DFT results

When a N monovacancy next to a C-for-N substitution (V_N–C_N) in h-BN (at the measured lattice, charge +1, spin 1/2, about Cs symmetry, nucleus: C with 3 B at 1.51 to 1.54 Å, part of the defect and with the most spin) is calculated with r2SCAN on HSE06 geometries, the Voronoi atomic spin population ρ is 0.575 electrons.
We ran DD-r2SCAN on a Ga monovacancy next to a Si-for-As substitution (V_Ga–Si_As) in zinc-blende GaAs [F4̄3m, cubic] (μ_tot(q = 0) = 0 μB, μ_tot(q = -1) = 1 μB) (remark: it has rearranged away from the named sites; the same atoms are lower as another defect; one charge is never the lowest (negative U); from an extrapolated curve; such values missed their lab check) and found that its Franck–Condon shift d_FC in charge state 0, from the geometry of charge state -1 is 0.54 eV.
We ran PBEsol on r2SCAN geometries on Au migration by the vacancy mechanism in IrO2 [P42/mnm] (on Ir's site, paired with a vacancy of Ir) (remark: not checked against measurements; a structure wasn't relaxed in its final electronic state) and found that its binding energy of the solute–vacancy pair (positive values mean binding) is 0.10 eV.
When an O atom (bonded to 3 In at 2.05 to 2.07 Å) in amorphous In-Zn oxide (In:Zn = 5:1) (defect-free, quenched sample 6) is calculated with LAK on r2SCAN geometries (remark: such values missed their lab check; a learned potential made the glass), the electric quadrupole coupling constant C_Q of the O-17 nucleus is 4.67 MHz.